Computed values

rhombohedral Bi₆TeO₁₂ (R3̄) by HSE06+D3 => magnetic moment 0.00 μB/atom
cubic Mo₃Zn₃N (Fd3̄m) by r2SCAN meta-GGA => magnetic moment 0.00 μB/atom
orthorhombic perovskite PrInO₃ by r2SCAN+rVV10 (remark: 4f moments left out) => magnetic moment 0.00 μB/atom
monoclinic Ba₂SnTe₃ (C2/c) by r2SCAN+rVV10 => magnetic moment 0.00 μB/atom
rhombohedral AuAlSiO₄ (R3c) by r2SCAN meta-GGA => magnetic moment 0.00 μB/atom
monoclinic Ca₄Rh₃ (C2/c) by r2SCAN meta-GGA => magnetic moment 0.00 μB/atom
orthorhombic Y₂CuS (Cmcm) by r2SCAN meta-GGA => magnetic moment 0.00 μB/atom
orthorhombic TaRu₂ (Pnma) by r2SCAN meta-GGA => magnetic moment 0.00 μB/atom
trigonal Pb₃Zn₃(TeO₆)(PO₄)₂ (P321) by HSE06 hybrid DFT => magnetic moment 0.00 μB/atom
Mn6Co5Ge (Cmmm) by r2SCAN meta-GGA => magnetic moment 2.21 μB/atom
hexagonal Bi₂Ge₃O₉ (P6₃/m) by HSEsol => magnetic moment 0.00 μB/atom
orthorhombic Mg₂CdSeS₂ (Cmc2₁) by r2SCAN meta-GGA => magnetic moment 0.00 μB/atom